Ag solute at the Cu Σ5(210)[001] STGB (fcc), replacing Cu, 7.0 solute atoms per nm² by r2SCAN + Landauer transport (remark: this method missed its lab check on pure metals' clean boundaries) -> ΔRA relative to the clean boundary 0.105 fΩ m², area-normalized resistance 0.247 fΩ m², electron reflection coefficient R (mean) 22.3 %, Landauer–Büttiker conductance per unit area 0.8997 ×10¹⁵ S/m²
P at the symmetric tilt GB in hcp Ru with boundary plane (11-24) and tilt axis [1-100], interstitial solute, areal density 3.1 nm⁻² by PBEsol + Landauer transport (remark: the same calculation in r2SCAN missed its lab check on pure metals' clean boundaries; may not be converged) -> ΔRA relative to the clean boundary -0.106 fΩ m², area-normalized resistance 0.636 fΩ m², electron reflection coefficient R (mean) 52.7 %, Landauer–Büttiker conductance per unit area 0.8283 ×10¹⁵ S/m²
W at the Σ3 (112)[1-10] symmetric tilt grain boundary (coherent twin) in bcc Mo, substituting for Mo, 8.22 solute atoms per nm² by PBEsol + Landauer transport (remark: the same calculation in r2SCAN missed its lab check on pure metals' clean boundaries; the solute hardly binds there; the solute's site lies off the boundary plane; may not be converged) -> ΔRA relative to the clean boundary 0.039 fΩ m², area-normalized resistance 0.687 fΩ m², electron reflection coefficient R (mean) 46.0 %, Landauer–Büttiker conductance per unit area 0.6694 ×10¹⁵ S/m²
Σ5 (310)[001] symmetric tilt GB in CsCl-type RuAl with Co on Al sites, 3.55 solute atoms/nm² by LDA + Landauer transport (remark: the same calculation in r2SCAN missed its lab check on pure metals' clean boundaries; what a magnetic solute adds depends strongly on the functional; may not be converged) -> ΔRA relative to the clean boundary 0.070 fΩ m², area-normalized resistance 2.29 fΩ m², electron reflection coefficient R (mean) 75.1 %, Landauer–Büttiker conductance per unit area 0.3273 ×10¹⁵ S/m²